Simulation summary

## SnGeC2 (space group Cm), +1% biaxial strain in (001), no Poisson relaxation
r2SCAN results
avg. NN distance r_NN: 2.042 Å
minimum distance from Ge to its nearest neighbors: 1.974 Å
largest Ge–ligand distance in the first coordination shell: 2.032 Å